Compound  Symmetry  System  Method  Remark  Result
Ru3Pt2 intermetallic  I4/mmm, tetragonal  Ga atom occupying a Pt lattice site (GaPt), sublattice concentration 1/10  DFT-PBEsol  -  mean density of states in a window of roughly ±0.4 eV centred on E_F 1.041 states/eV per atom
CaCo4As2  -  (100) film, about 14 Å thick (on the ordered crystal's own axes), with Bi for the outermost As  DFT (r2SCAN)  doubtful  vacuum work function 4.06 eV
Ir2Co3 intermetallic  I4/mmm, tetragonal  -  PET-OMat-S (machine-learned potential)  -  formation enthalpy 0.06 eV/atom
Zr4NiCu intermetallic  P4/mcc, tetragonal  (101) surface, t_film = 4.0 Å  DFT-PBEsol  -  vacuum work function 3.63 eV
MgIr2Sn2 intermetallic  P-3m1, trigonal  (0001) surface, t_film = 10.8 Å  DFT (r2SCAN)  -  mean density of states in a window of roughly ±0.2 eV centred on E_F 0.446 states/eV per atom
zirconium germanide Zr2Ge  P31m, trigonal  -  DFT-PBEsol  -  mean density of states in a window of roughly ±0.4 eV centred on E_F 0.785 states/eV per atom
UAgCu4 intermetallic  F-43m, cubic  Hf atom occupying a U lattice site (HfU), sublattice concentration 1/4  DFT (r2SCAN)  not the ground state; doubtful: the cells may be in different spin or electronic states, so their differences needn't come from the stated change  mean density of states in a window of roughly ±0.4 eV centred on E_F 0.672 states/eV per atom; degree of spin polarisation around E_F 34.90 %; M_tot per cell 7.027 μ_B; largest local spin magnetic moment μ_spin 2.092 μ_B
CdK2GeO4(100)  I-4, tetragonal  t_film = 11.8 Å  HISS  -  calculated minimum vertical band gap 4.530 eV